Computed values

O_N substitutional defect at the 180° DW on (213̄0) in wz-AlN (IDB* wall with one kink per 2.5 unit cells, moving by kink propagation, q = +1, wall area per defect 82 Å²) was studied in HSE06 on r2SCAN+rVV10 geometries (remark: not checked against measurements; uncorrected for its images' field, which can attract the wall), where its E_b (wall step through the defect, easier direction) equals 0.849 eV, its activation energy for the domain wall to step through the defect (harder direction) equals 0.851 eV, its overall energy barrier for the domain wall to pass the defect, easier direction equals 1.156 eV and its overall migration barrier of the domain wall past the defect in the harder direction equals 1.222 eV.
Within LDA on r2SCAN+rVV10 geometries, Zr in place of Ga at the 180° domain wall on (21-30) in wurtzite GaN (an IDB* with a kink every 2½ cells, whose step moves those kinks, charge +1, one defect per 87 Å² of wall) (remark: not checked against measurements; uncorrected for its images' field, which can attract the wall) is found to have an E_b (wall step through the defect, easier direction) of 0.760 eV, an activation energy for the domain wall to step through the defect (harder direction) of 0.765 eV, an overall energy barrier for the domain wall to pass the defect, easier direction of 1.315 eV and an overall migration barrier of the domain wall past the defect in the harder direction of 1.340 eV.
Within HSE06 on r2SCAN+rVV10 geometries, the B-for-Al and O-for-N co-substitution pair at the (101̄0) 180° domain wall of wurtzite-structure AlN (inversion boundary IDB* with zigzag structure, defect charge state +1, located at (0.333, 0.667, 0) and (0.333, 0.667, -0.5) of the paraelectric parent cell, periodic wall area 93 Å² per defect, wall moved without bending) (remark: not checked against measurements; uncorrected for its images' field, which can attract the wall) is found to have an E_b (wall step through the defect, easier direction) of 2.096 eV, an activation energy for the domain wall to step through the defect (harder direction) of 2.323 eV, an overall energy barrier for the domain wall to pass the defect, easier direction of 3.071 eV and an overall migration barrier of the domain wall past the defect in the harder direction of 3.656 eV.
Within PBEsol on r2SCAN+rVV10 geometries, Sc_Al substitutional defect at the 180° DW on (213̄0) in wz-AlN (IDB* wall with one kink per 2.5 unit cells, moving by kink propagation, q = 0, wall area per defect 123 Å²) (remark: not checked against measurements) is found to have an E_b (wall step through the defect, easier direction) of 1.187 eV, an activation energy for the domain wall to step through the defect (harder direction) of 1.195 eV, an overall energy barrier for the domain wall to pass the defect, easier direction of 1.487 eV, an overall migration barrier of the domain wall past the defect in the harder direction of 1.555 eV and an energy barrier for moving the defect-free domain wall over the same wall area of 1.397 eV.
Within r2SCAN on r2SCAN+rVV10 geometries, manganese substituting for titanium at the 180-degree domain wall on (100) in tetragonal PbTiO₃ (coherently strained on SrTiO₃, defect in the 0 charge state at (0.5, 0.5, 0.5) of the non-polar reference cell, areal defect density on the wall 1/65 Å⁻², flat-wall migration) (remark: not checked against measurements) is found to have an E_b (wall step through the defect, easier direction) of 0.366 eV, an activation energy for the domain wall to step through the defect (harder direction) of 0.366 eV, an overall energy barrier for the domain wall to pass the defect, easier direction of 0.434 eV, an overall migration barrier of the domain wall past the defect in the harder direction of 0.435 eV and an energy barrier for moving the defect-free domain wall over the same wall area of 0.330 eV.
Within r2SCAN+rVV10, La_Zn substitutional defect at the 180° DW on (213̄0) in wz-ZnO (IDB* wall with one kink per 2.5 unit cells, moving by kink propagation, q = +1, wall area per defect 89 Å²) (remark: not checked against measurements; uncorrected for its images' field, which can attract the wall) is found to have an E_b (wall step through the defect, easier direction) of 0.226 eV, an activation energy for the domain wall to step through the defect (harder direction) of 0.238 eV, an overall energy barrier for the domain wall to pass the defect, easier direction of 0.600 eV and an overall migration barrier of the domain wall past the defect in the harder direction of 0.629 eV.
barium substituting for lead at the 180-degree domain wall on (100) in tetragonal PbTiO₃ (coherently strained on SrTiO₃, defect in the 0 charge state at (0, 0, 0) of the non-polar reference cell, areal defect density on the wall 1/65 Å⁻², flat-wall migration) was studied in LDA on r2SCAN+rVV10 geometries (remark: not checked against measurements; may not be converged with the cell's length), where its E_b (wall step through the defect, easier direction) equals 0.280 eV, its activation energy for the domain wall to step through the defect (harder direction) equals 0.409 eV, its overall energy barrier for the domain wall to pass the defect, easier direction equals 0.517 eV, its overall migration barrier of the domain wall past the defect in the harder direction equals 0.520 eV and its energy barrier for moving the defect-free domain wall over the same wall area equals 0.360 eV.
Within LDA on r2SCAN+rVV10 geometries, La dopant on the Hf site at the 180° (010) domain wall in orthorhombic Pca2_1 HfO₂ (Pbca-like wall, tetragonal mode reversed, polar layers in registry, charge state -1, defect at (0, 0, 0) in the nonpolar parent cell, one defect per 106 Å² of wall, wall motion with O passing through the cation plane) (remark: not checked against measurements; uncorrected for its images' field, which can attract the wall) is found to have an E_b (wall step through the defect, easier direction) of 1.507 eV, an activation energy for the domain wall to step through the defect (harder direction) of 1.619 eV, an overall energy barrier for the domain wall to pass the defect, easier direction of 1.672 eV and an overall migration barrier of the domain wall past the defect in the harder direction of 1.749 eV.